compound; space group; functional; shear modulus [GPa]; Young's modulus [GPa]
ZnHg2Tl2S4; C2/c, no. 15; r2SCAN+rVV10; 16.1; 40.8